Simulation summary

Crystal & Space group & System & Theory & Remark & Result & experimental value \\
\hline
TiMg₂SiO₆ & No. 146 & - & LDA & doubtful & lowest optical phonon at the zone centre (negative if imaginary) 253.7 cm⁻¹ & - \\
Sr2ZrRuO6 & P4/mmm & - & GGA-PBEsol & - & lattice constant a 5.685 Å; lattice constant c 4.007 Å; density 5.944 g/cm³; mean distance to the nearest neighbour 2.151 Å & - \\
Lu2TaNbO8 & P2 & -2.25% uniaxial strain along [100] & GGA-PBE & - & volume 12.7 Å³/atom & - \\
wurtzite Si₀.₅Ge₀.₅ & - & +2.4% biaxial strain in the (10-10) plane & PBE0 & - & computed band gap 1.34 eV & Si0.5Ge0.5 (alloy, amorphous): optical gap = 1.45 eV (film, hydrogenated a-Si,Ge:H, about 50 at.% Ge, glow discharge, Tauc plot) \\